DFT results

C2 Si1 Ti1 (P3m1), As-for-C substitution (next to 1 Si and 3 Ti), under -1.5% of biaxial strain in the (0001) plane (on the ordered crystal's own axes), 1 in 16
functional: LDA
remark: doubtful: it includes the strain energy of another functional's geometry
energy of substitution: 1.91 eV

InGaTe2 (R-3m), Cd substituting for In, 1 in 13
functional: r2SCAN
energy of substitution: -0.08 eV

Ag2 Cl4 Li1 Na1 (Pmm2), Cd-for-Li substitution, 1 in 4
functional: PET-MAD-S 1.6 (machine-learned potential)
energy of substitution: 2.60 eV

Hf1 N4 Ti3 (Cmmm), Bi-for-Ti substitution (site 1 of 2), 1 in 12
functional: PBEsol
energy of substitution: 8.49 eV

3C-SiC (F$\bar{4}$3m), Al-for-Si substitution, 1 in 16
functional: PBEsol
energy of substitution: 1.80 eV

Ge2 Sc1 Ta1 Te2 (P4mm), Ga-for-Ge substitution, 1 in 8
functional: PBEsol
energy of substitution: 0.07 eV

TaNbMo2P4 (Amm2), Pb substituting for Mo (site 1 of 2), 1 in 6
functional: r2SCAN
energy of substitution: 5.11 eV

GaAl3N4 (P-42m), Sn substituting for Ga, under -3% of biaxial strain in the (001) plane, 1 in 4
functional: PBE
remark: doubtful: it includes the strain energy of another functional's geometry
energy of substitution: 3.48 eV